EAM (force field) gives orthorhombic Ti₂Co₃Al (#65) (remark: without LO-TO splitting) an ω_max(Γ) of 308 cm^-1.

DFT (PBEsol) gives the (110) surface of NbIr8 (I4/mmm) (17.4 Å film) a γ_surf of 3.18 J m⁻².

PET-OMat-S (machine-learned potential) gives a (110)-oriented surface of tetragonal NbV₄Mn₅ (#123) (film thickness 4.1 Å) a γ_surf of 2.56 J m⁻².

r2SCAN+rVV10 predicts that a (010)-oriented surface of orthorhombic Al₂MnWO₈ (#65) (film thickness 9.7 Å) has a net magnetization of 0.25 μB per atom.

MACE-MPA-0 (machine-learned potential) gives HfZr4Zn (P4/mmm) an incompressibility of 94 GPa.

BLYP gives monoclinic La₂Lu₂Co₂Sn₅ (#8) (remark: doubtful: it includes the strain energy of another functional's geometry) a formation energy of -0.32 eV/atom.

AM05 predicts that a neutral Al-on-Pt antisite defect (next to 8 Pt and 4 Ta) in tetragonal TaPt₆Al (#123) (32-atom host supercell, chemical potentials taken from the elemental phases) (remark: doubtful: it includes the strain energy of another functional's geometry) has an energy of formation of 0.49 eV.

DFT (r2SCAN) predicts that cubic Cs₂TaI₆ (#225) has a formation energy of -1.26 eV/atom.

PET-OMat-S (machine-learned potential) gives a neutral Zn self-interstitial in orthorhombic Ca₃Zn (#63) (Ca-rich limit, 24-atom supercell) an energy of formation of 0.50 eV.

DFT (r2SCAN) predicts that rhombohedral Mn₂Fe₂Co (#166) has an elastic modulus C33 of 616.5 GPa, an elastic modulus C44 of 126.4 GPa, a Poisson's ratio from the Hill-averaged bulk and shear moduli of 0.278, a speed of sound (longitudinal, polycrystalline) of 7.508 km/s, a S-wave velocity of the polycrystalline material of 4.166 km/s and a Debye temperature derived from elastic moduli of 638.4 K.

PBEsol+DMFT gives the (101) surface of SmCo2Si2 (I4/mmm) (3.6 Å film) a maximum dynamically screened moment of a d shell in the paramagnetic state of 0.155 Bohr magnetons, a largest instantaneous d-electron local moment of 1.383 Bohr magnetons and a quasiparticle mass enhancement of 1.223.

vdW-DF-C09 predicts that a neutral vacant As site (8-fold site) in orthorhombic BaSrZnAs₂ (#36) (simulation box of 30 atoms) (remark: doubtful: a missing or small moment may come from starting with too little spin, or none) has a total spin moment ms of the cell of 0.000 Bohr magnetons and a largest local magnetic moment (spin contribution) of 0.000 Bohr magnetons.

mBEEF gives a film, in (001) orientation, of Ba₄InO (thickness ≈ 9 Å, indices referred to the ordered cell, Sr substituted for the outermost Ba) an average DOS within approximately ±0.2 eV of the Fermi level of 0.905 states/eV per atom.

DFT (PBEsol) predicts that a Cu dopant on an Au site (next to 4 Au and 8 Pd) in monoclinic TiPd₄Au₃ (#12) (sublattice concentration 1/12) has an average DOS within approximately ±0.4 eV of the Fermi level of 0.531 states/eV per atom.

DFT (r2SCAN) gives a (110)-oriented surface of tetragonal Zn₃Al (#123) (film thickness 9.8 Å) a mean NN distance of 2.726 Å, a vertical distance between the film's topmost and bottommost nuclei of 8.134 Å and a separation of the closest pair of atoms of 2.703 Å.

DFT-LDA predicts that MgVRuCo (F-43m) (remark: doubtful: the average over energy may be far from the value at the Fermi level itself, and can even change the other way) has an average DOS within approximately ±0.4 eV of the Fermi level of 0.544 states/eV per atom.

DFT (r2SCAN) gives a Mg dopant on a Cu site in tetragonal Na₅CuO₂S (#123) (sublattice concentration 1/4) a total spin moment ms of the cell of 1 Bohr magnetons and a largest local magnetic moment (spin contribution) of 0.040 Bohr magnetons.

DFT (r2SCAN) predicts that a Zr dopant on a vanadium site in orthorhombic NaCaVO₄ (#63) (sublattice concentration 1/4) has a total spin moment ms of the cell of 1 Bohr magnetons and a largest local magnetic moment (spin contribution) of 0.329 Bohr magnetons.

PET-OMat-S (machine-learned potential) predicts that monoclinic RbHgBr₃ (#12) has a lowest ω_opt(Γ) (< 0 if imaginary) of 12.16 cm^-1.

DFT (r2SCAN) predicts that cubic Y₁₅PbN₁₆ (#229) has a lattice constant a of 9.815 Å.

DFT (PBEsol) gives orthorhombic zinc monoxide (#61) a formation energy of -1.43 eV/atom. Experimentally, ZnO (zincite, P63mc) has a formation enthalpy of -348.3 kJ/mol (298 K).

hybrid DFT (HSE06) gives a (100)-oriented surface of orthorhombic ScNbPt₂Sn₂ (#31) (film thickness 4.4 Å) a calculated band-gap energy of 0.41 eV.

HSEsol gives a (0001)-oriented surface of rhombohedral Ca₂Mg₄Zn (#166) (film thickness 14.8 Å) an E_vac − EF of 3.82 eV.

DFT (r2SCAN) predicts that RhGeTe (Pbca) has a calculated width of the largest electronic gap close to EF of 0.385 eV and a calculated energy gap between occupied and unoccupied states of 0.385 eV.